amorphous multicomponent oxide with In, Ga and Zn cations in a mole ratio of 1:4:1, In atom (bonded to 6 O; to 5 O without the defect; 2.82 Å from the defect) at interstitial H (charge -1; as a hydroxyl; nearest metals Ga at 2.4 Å, Zn at 2.4 Å, Ga at 2.5 Å, Ga at 2.5 Å and In at 2.8 Å)
functional: r2SCAN
remark: such values missed their lab check, which had only other elements; a learned potential made the glass; metals trap two of the electrons, and in HSE06 such forms are almost never as stable as charge +1
¹¹⁵In NQCC (C_Q): -133 MHz
quadrupole asymmetry parameter η: 0.75

vitreous La2Hf2O7, reaction La-O + HF → La-F + H-O of one molecule with one La-O bond, at one 2.43 Å bond picked for a low transition state, with the attacked La bonded to 5 O, and the leaving O to 1 Hf and 2 La at angles of 118° and 129° to the bond
functional: r2SCAN+rVV10
remark: a learned potential made the glass; other bonds change too; the molecule falls apart with no barrier; the attacked bond doesn't fully break
zero-point vibrational energy correction to the reaction energy (isolated molecule and bare glass as reactants): 0.07 eV

Si-Si bond of the silicon cluster model SiH3-SiH3 undergoing oxidation by Br2 in aqueous solution, 3 further explicit waters, etchant at 1 mol/L, one-step oxidation
functional: r2SCAN-D4/SMD//B3LYP-D4
remark: this method missed its lab check; the change with temperature is unreliable
lg(k/s⁻¹) per bond from Eyring theory at 80 °C and c(etchant) = 1 mol/L: 3.9

hydrogen interstitial (H_i) in a-In-W-Zn-O with In:W:Zn = 3:1:2, 155-atom sample no. 1
functional: HISS
remark: a learned potential made the glass; the activation energy is too high, to judge by measurements on In-Ga-Zn oxides
long-range E_m from the lowest-energy site in the +1 charge state: 1.12 eV

amorphous multicomponent oxide with In, Ga and Zn cations in a mole ratio of 2:3:1, O atom (bonded to 2 Ga and 2 Zn; to 1 Ga and 2 Zn without the defect; 1.78 Å from the defect) at an O vacancy (charge +2; the missing O was bonded to 1 In, 2 Ga and 1 Zn; nearest metals In at 2.0 Å, Ga at 2.0 Å, Zn at 2.2 Å, Ga at 2.4 Å and Ga at 3.4 Å)
functional: HSE06 on r2SCAN geometries
remark: such values missed their lab check; a learned potential made the glass; includes a lasting rearrangement of the glass
¹⁷O QCC (C_Q): -3.17 MHz

4H-silicon carbide, Cl atom occupying a C lattice site complexed with a B atom occupying a C lattice site, 4H polytype, charge +1, spin 1/2, on the hexagonal site of C and the quasi-cubic site of C, about Cs symmetry
functional: r2SCAN on HSE06 geometries
total spin-up minus spin-down population of the B atoms: 0.00 electrons
total spin-up minus spin-down population of the C atoms: 0.30 electrons
total spin-up minus spin-down population of the Cl atoms: 0.01 electrons
total spin-up minus spin-down population of the Si atoms: 0.69 electrons

Al2O3 on Ga-terminated GaSb(001), Ga atom (bonded to 2 O at 1.95 Å and 1 Sb at 2.61 Å; 0.4 Å into the GaSb from the interface) in a stack
functional: HSE06 ΔSCF
remark: atoms' shifts narrowly missed their lab check; one small model of the interface
Ga 2p core-electron binding energy shift (ΔCEBE), with the GaSb interior average set to zero: 0.88 eV

reaction SiF3(NHCH3) + HF → CH3(NH2) + SiF4 in aqueous solution, undissociated molecules at 1 mol/L in pure water, no explicit solvent
functional: ωB97M-V/SMD//B3LYP-D4
remark: checked against only a few measurements; the continuum hydrates HF too weakly
change in Gibbs energy on reaction at 25 °C: -50.2 kJ mol⁻¹
ΔE_elec of reaction: -49.6 kJ mol⁻¹

amorphous indium-gallium oxide (1:1 In:Ga), O atom (of a hydroxyl; neighbours Ga at 1.99 Å (which has 5 O), In at 2.29 Å (6 O); H at 0.971 Å; 0.97 Å from the defect) at interstitial H (charge -1; as a hydroxyl; nearest metals Ga at 2.4 Å, In at 2.5 Å, In at 2.6 Å, Ga at 3.1 Å and In at 3.2 Å)
functional: r2SCAN ΔSCF
remark: a learned potential made the glass; metals trap two of the electrons, and in HSE06 such forms are almost never as stable as charge +1; includes a lasting rearrangement of the glass; without the cell's charged background, about 0.2 eV higher per unit of positive charge
ΔE_B(O 1s) with respect to the pristine-film O average: 0.65 eV

wurtzite aluminum nitride in P63mc, Ni atom occupying an Al lattice site, charge -1, spin 1, about Cs symmetry, nucleus: Al with 4 N at 1.85 to 1.92 Å, 3.06 Å from the atom with the most spin
functional: HSE06
remark: the isotropic part lacks core polarization
smallest-magnitude principal value of the ²⁷Al hyperfine tensor: -0.76 MHz
intermediate-magnitude principal value of the ²⁷Al hyperfine tensor: -2.26 MHz
aluminum-27 A-tensor principal value with the largest magnitude: -2.64 MHz

β-Si3N4(0001) (NH2: 6.0 nm⁻², NH: 6.0 nm⁻²), band of the antisymmetric N-H stretch of weakly hydrogen-bonded NH2 bonded to Si (one mode per cell) at the reacting site after the step N-H* + RuCp2 → N-Ru(C5H5)* + CpH, 1.5 nm² cell
functional: HSE06-D3(BJ)
remark: the product may have lower forms
d_avg of the bonds involved in the stretching mode: 1.007 Å

CH2OH on (CH3)3CN/Mo(110) at a precoverage of 2.9 (CH3)3CN/nm², 1.75 nm² cell
functional: r2SCAN+rVV10//rev-vdW-DF2
remark: the same calculation in rev-vdW-DF2 missed its lab check on clean surfaces
formation energy w.r.t. CH4(g) + H2O(g) + H2(g): 0.73 eV